DFT results

* a-InGaZnO4, 13 non-hydroxyl O atoms (those within 4 Å of the defect) at interstitial H (charge +1; as a hydroxyl; nearest metals Ga at 2.5 Å, Zn at 2.5 Å, Zn at 2.5 Å, Zn at 2.6 Å and Ga at 3.0 Å): r²SCAN (remark: not checked against measurements; a learned potential made the glass; without the cell's charged background, about 0.2 eV higher per unit of positive charge) mean initial-state O 1s core-level shift (CLS) in binding energy vs. the same atoms without the defect 0.16 eV
* gas-phase reaction GeCl3(NEtMe) → GeCl3(NHMe) + C2H4: transition-state theory on ωB97M(2)//PBE0-D3(BJ) (remark: not checked against measurements) base-10 logarithm of the high-pressure limiting rate constant (in s⁻¹) at 200 °C -20.2, base-10 logarithm of the high-pressure limiting rate constant (in s⁻¹) at 300 °C -14.3, base-10 logarithm of the high-pressure limiting rate constant (in s⁻¹) at 400 °C -10.2
* gaseous AlBrCl2: ωB97X-D3(BJ) dipole moment μ 0.16 D
* a-In–Ga–Zn–O with cation ratio In:Ga:Zn = 2:1:3, In atom (bonded to 5 O; 2.71 Å from the defect) at interstitial H (charge +1; as a hydroxyl; nearest metals Zn at 2.4 Å, Zn at 2.4 Å, In at 2.7 Å, In at 2.8 Å and In at 2.8 Å): LAK on r2SCAN geometries (remark: such values missed their lab check, which had only other elements; a learned potential made the glass) nuclear quadrupole interaction constant C_Q(¹¹⁵In) 81 MHz
* He + Y system (two neutral atoms in free space), lowest electronic state found, relative to the separate atoms: scalar-relativistic ωB97M-V (remark: not checked against measurements) interatomic potential at 0.07 Å 9328.1 eV, interatomic potential at 0.1 Å 5462.6 eV, interatomic potential at 0.125 Å 3793.3 eV, interatomic potential at 0.15 Å 2751.4 eV, interatomic potential at 0.2 Å 1591.9 eV, interatomic potential at 0.25 Å 1020.7 eV
* reaction CoCp2* → Co(cyclo[CCHCHCHCH])(Cp)* + H* on Al/Co-terminated CoAl(110): harmonic transition-state theory on optB88-vdW//rev-vdW-DF2 (remark: the same calculation in rev-vdW-DF2 missed its lab check on barriers; the program warned about an electronic state) base-10 logarithm of the forward reaction rate constant in s⁻¹ at 200 °C 12.7, base-10 logarithm of the forward reaction rate constant in s⁻¹ at 300 °C 12.9, base-10 logarithm of the forward reaction rate constant in s⁻¹ at 400 °C 13.0
* clean Mo(110) surface, N atom (in C4H12N2Sn; bonded to 2 C and Sn, and to Mo of the surface) of reacted Sn(NMe2)4 (split into C4H12N2Sn (on Mo) and 2 × C2H6N (on Mo)), coverage 0.89 per nm²: r2SCAN+rVV10 (remark: other products may be lower) smallest bond length d(N–C) 1.45 angstrom, maximum N–C bond length 1.46 angstrom, bond distance R(N–Sn) 2.20 angstrom, N–Mo bond length to the surface 2.31 angstrom, height relative to the topmost heavy atom of the surface before adsorption 2.4 angstrom
* Al2SiO5 (amorphous), reaction Si-O + HF → Si-F + H-O of one molecule with one Si-O bond, at one 1.63 Å bond picked as typical, with the attacked Si bonded to 4 O, and the leaving O to 2 Si at an angle of 170° to the bond: PBE0-D3(BJ) on r2SCAN+rVV10 geometries (remark: a learned potential made the glass; the highest of 2 saddles) theoretical HOMO–LUMO gap of the transition-state cell at Γ 6.46 eV
* OH-terminated amorphous Al2O3 (7.2 OH nm⁻²), benzoic acid adsorbed, 1.11 nm² cell: ωB97M-V//r2SCAN+rVV10 (remark: not checked against measurements; includes a surface proton's move; one patch of a glass that a learned potential made; the slab has a lower form) molecular adsorption energy (negative if bound) -1.61 eV
* ZrSi2 (Cmcm), off-center Pt on Zr's site: RPBE + defect scattering theory (remark: not checked against measurements) average residual resistivity per at.% over crystal directions, dilute limit 69.2 μΩ cm per at.%
* amorphous SiO2 with 4.1 OH per nm², isopropoxodimethylaluminium adsorbed on a full inhibitor layer of (dimethylamino)trimethylsilane (bound by SiMe3(NMe2) + H* → SiC3H9* + C2H7N; 2.8 per nm²), less one molecule per cell,, 1.45 nm² cell, gas at 10 Pa: transition-state theory on rev-vdW-DF2//r2SCAN+rVV10 (remark: not checked against measurements; one patch of a glass that a learned potential made; the slab has a lower form; with estimated vibrations) log10 of the equilibrium fractional coverage of the molecular (non-dissociated) precursor state at 250 °C, ignoring its reactions -7.2
* clean Si(001)-2×1, with one Sb atom just under the site, reaction PH3(g) → PH2* + H* (dissociative adsorption) at the two atoms of one dimer (bare Si and bare Si), 2.36 nm² cell: transition-state theory on RPBE//r2SCAN+rVV10 (remark: r2SCAN+rVV10 missed its lab check on barriers) log10 r (r in s⁻¹ per free site), from the gas phase at 1 Torr and 400 °C 1.5, log10 r (r in s⁻¹ per free site), from the gas phase at 1 Torr and 600 °C 1.7, log10 r (r in s⁻¹ per free site), from the gas phase at 1 Torr and 800 °C 1.8, log10 r (r in s⁻¹ per free site), from the gas phase at 1 Torr and 1000 °C 2.0, log10 of the rate constant in s⁻¹ from the adsorbed state at 400 °C 7.7, log10 of the rate constant in s⁻¹ from the adsorbed state at 600 °C 8.8
* bare Si(100), with buckled dimers (p(2×2)), one impact of a neutral 15 eV Ar atom, incident along the normal, on a line that passes 1.79 Å from Si at the top and 0.84 Å from Si 1.4 Å below the top, slab at 0 K, depths below the host's highest atom, negative above it: r2SCAN molecular dynamics (remark: one trajectory, not a mean) projectile depth at 44.7 fs -0.03 angstrom, projectile depth at 53.8 fs 0.36 angstrom, projectile depth at 84.1 fs 0.67 angstrom, projectile depth at 108.1 fs 0.13 angstrom, projectile depth at 126.1 fs -0.46 angstrom, projectile depth at 162.1 fs -1.76 angstrom
* a-In–Ga–Zn–O with cation ratio In:Ga:Zn = 1:3:6, O atom (bonded to 2 Ga and 2 Zn; 2.94 Å from the defect) at interstitial H (charge -1; as H on metal; nearest metals Zn at 1.6 Å, Zn at 1.7 Å, Ga at 2.3 Å, Zn at 2.8 Å and In at 3.1 Å): HSE06 on r2SCAN geometries (remark: such values missed their lab check; a learned potential made the glass; usually not the lowest form at this charge) ¹⁷O quadrupolar coupling constant C_Q 3.04 MHz
* Σ11 (113)[1-10] symmetric tilt grain boundary in fcc Ir, pulled along its normal at 0 K with the lateral lattice held, 22-site bicrystal 2.7 Å across at its narrowest with boundaries 13 Å apart, 450 eV cutoff: RPBE (remark: not checked against measurements; usually a few % past an instability) ideal tensile strength (ITS, max. normal stress) 33.6 GPa
* β-carborundum, phosphorus at the silicon position, charge +1, no free-carrier scattering: HSE06 (partly with r2SCAN force constants) + T-matrix and Boltzmann transport (remark: the same calculation in r2SCAN missed its lab check on dopants that give free carriers; the defect's scattering is probably a little low) defect density required to reduce the lattice thermal conductivity by 10% at room temperature 2.2e+20 per cm³
* cubic gallium monoarsenide, aluminum interstitial, with the pure elements as reservoirs: r2SCAN with HSE06 band edges (remark: a lower state may be missing; the guest may have taken a host atom's site; not checked against measurements) formation energy with the Fermi level at midgap 2.29 eV, most stable charge state with the Fermi level at midgap 1 e
* amorphous gallium-zinc oxide (1:2 Ga:Zn), O atom (bonded to 2 Ga and 2 Zn at 1.86 to 2.15 Å), defect-free, quenched sample 2: HSE06 on r2SCAN geometries (remark: such values missed their lab check; a learned potential made the glass) ¹⁷O quadrupolar coupling constant C_Q 3.63 MHz
* amorphous W72Si18N10 (a-W72Si18N10), melt-quenched: r2SCAN on PBEsol geometries (remark: a learned potential made the glass) DOS(EF) 0.53 states/(eV atom)
* reaction Ti(CH3CH(CH3)OH)(CH3CH(CH3)O)3(NH2)* → Ti(CH3CH(CH3)O)3(NH2)* + CH3CH(CH3)OH* on N/Ti-terminated TiN(100): optB88-vdW//rev-vdW-DF2 (remark: this method puts whole depositions too far uphill) reaction energy at infinite separation of the adsorbed species -0.26 eV
* Sc-doped polar orthorhombic (Pca2_1) ZrO2 with Sc on 6.25% of cation sites, compensating vacancies on 1.56% and uncompensated vacancies on 1.56% of the O sites, stress-free, one quasi-random Zr30Sc2O62 cell, single domain, axis 1 the long one and 3 along the polarization as counted from fluorite: r²SCAN (remark: not checked against measurements) piezoelectric constant e33 -1.40 C m⁻², piezoelectric constant e31 -1.46 C m⁻², piezoelectric constant e32 -1.59 C m⁻², piezoelectric constant e15 -0.21 C m⁻², piezoelectric constant e24 0.75 C m⁻²
* aqueous cleavage of the Si-O bond of SiH-O at a corner of the cage Si4O6, whose other corners bear H (a cluster model of hydrogen silsesquioxane) by OH⁻, 3 further explicit waters, etchant at 1 mol/L, associative path: PBE0-D3(BJ)/SMD//B3LYP-D4 (remark: this method missed its lab check; in ωB97M-V/SMD it lies below a neighboring minimum, so is no barrier from that side) free energy of the second transition state (2 hydrogen transfers) with respect to the isolated reactants at 25 °C 21.6 kJ mol⁻¹
* clean Ru(0001) vs. methylated amorphous SiO2 as a proxy for SiOCH, with Si-CH3 and OH densities of 2.8 and 1.4 nm⁻², initial uptake of (1-ethyl-1,4-cyclohexadiene)(ethylbenzene)ruthenium after the inhibitor acetic acid (100 Pa; a full layer wherever it stays), precursor at 10 Pa: transition-state theory on optB88-vdW//r2SCAN+rVV10 (no better than guessing on published processes) (remark: r2SCAN+rVV10 missed its lab check on sticking probabilities; first steps on ideal surfaces, not a film's selectivity; one patch of a glass that a learned potential made; the limits are for a further step that takes 1 s or no time; the slab may have a lower form; this approach missed its lab check on selectivity; uptake on Ru(0001) is rough; uptake on SiOCH may be too low) lower limit of log10 of the uptake-rate ratio Ru(0001)/SiOCH at 150 °C -18.6, lower limit of log10 of the uptake-rate ratio Ru(0001)/SiOCH at 250 °C -14.6, lower limit of log10 of the uptake-rate ratio Ru(0001)/SiOCH at 350 °C -11.8, upper bound of log_10(r_Ru(0001)/r_SiOCH), r = uptake rate, at 150 °C -15.4, upper bound of log_10(r_Ru(0001)/r_SiOCH), r = uptake rate, at 250 °C -9.4, upper bound of log_10(r_Ru(0001)/r_SiOCH), r = uptake rate, at 350 °C -5.4
* clean Ru(0001) surface, reaction Al(iBu)3 → C12H26Al* + H* (by C-H scission; Al(iBu)3 = triisobutylaluminium), 1.57 nm² cell, gas at 10 Pa: transition-state theory on rev-vdW-DF2//r2SCAN+rVV10 (remark: this method missed its lab check on sticking probabilities; a lower path may exist; with estimated vibrations) log10 of the net rate per site in s⁻¹ at 150 °C, ignoring competing reactions 4.3, log10 of the net rate per site in s⁻¹ at 250 °C, ignoring competing reactions 4.2, log10 of the net rate per site in s⁻¹ at 350 °C, ignoring competing reactions 4.2, log10 of the net rate per site in s⁻¹ at 450 °C, ignoring competing reactions 4.1
* m-zirconium oxide, calcium at the zirconium position, in its lowest form at each charge: r²SCAN (remark: a doubtful state; not checked against measurements) (0/−2) transition level above the valence band 0.48 eV, shift per unit pressure of the (0/-2) defect level measured from the valence band edge, ET − EV 12 meV/GPa, pressure coefficient of the energy separation from the (0/-2) level up to the CBM -11 meV/GPa
* cobalt disilicide (Fm-3m), freestanding 0.71 nm (100) film, 5 atomic layers, both faces Si-terminated, 300 K, current along [011]: PBEsol on rescaled r2SCAN geometries (remark: not checked against measurements) width-normalized ballistic conductance at ΔEF = -0.2 eV 8.07 G₀/nm, width-normalized ballistic conductance at ΔEF = -0.1 eV 7.37 G₀/nm, width-normalized ballistic conductance at ΔEF = +0.1 eV 6.46 G₀/nm, width-normalized ballistic conductance at ΔEF = +0.2 eV 6.80 G₀/nm
* gas-phase reaction CoCp(CO)(PF3) → CoCp(CO) + PF3: PBE0-D3(BJ) (remark: this method missed its lab check) BDE_298 121.1 kJ mol⁻¹, reaction entropy at 298 K and 1 bar 190 J/(mol K)
* CH3NHCH2CH* → CH3NHCH2C* + H* on Ni(111): r2SCAN+rVV10//rev-vdW-DF2 (remark: not checked against measurements) reaction energy at infinite separation of the adsorbed species -0.08 eV
* wurtzite gallium mononitride (P63mc), rhodium at the gallium position, charge +2, no free-carrier scattering, 1e20 defects/cm³, averaged over directions: HSE06 (partly with r2SCAN force constants) + T-matrix and Boltzmann transport (remark: the same calculation in r2SCAN missed its lab check on dopants that give free carriers; from a small supercell, whose images affect the defect strongly) κL (300 K, defect mass perturbation only) 190 W/m-K
* a-In–Ga–Zn–O with cation ratio In:Ga:Zn = 5:1:6, O atom (bonded to 2 In and 1 Zn; 2.95 Å from the defect) at interstitial H (charge -1; as H on metal; nearest metals In at 1.9 Å, In at 2.0 Å, In at 2.2 Å, Zn at 2.9 Å and In at 3.5 Å): HSE06 on r2SCAN geometries (remark: such values missed their lab check; a learned potential made the glass; usually not the lowest form at this charge; includes a lasting rearrangement of the glass) ¹⁷O quadrupolar coupling constant C_Q 5.11 MHz
* Cr + Pd system (two neutral atoms in free space), lowest electronic state found: scalar-relativistic r2SCAN energy of the highest occupied orbital at an internuclear distance of 0.6 Å -3.48 eV, energy of the highest occupied orbital at an internuclear distance of 0.7 Å -4.06 eV, energy of the highest occupied orbital at an internuclear distance of 0.8 Å -4.18 eV, energy of the highest occupied orbital at an internuclear distance of 0.9 Å -4.31 eV, energy of the highest occupied orbital at an internuclear distance of 1 Å -4.34 eV, energy of the highest occupied orbital at an internuclear distance of 1.1 Å -3.58 eV
* Bi9I2 (P21/m), r2SCAN structure, axes b < a < c: r2SCAN + Boltzmann transport with a constant relaxation time (remark: this method missed its lab check on Hall coefficients for a constant mean free path; without dispersion, so weakly bound layers or chains may lie too far apart; the mean Hall coefficient's sign depends on the scattering that is assumed; so anisotropic that a polycrystal's value can lie far from the mean) ordinary RH at 295 K (low-field limit, directional average, negative if electron-like) -9.37 ×10⁻¹⁰ m³/C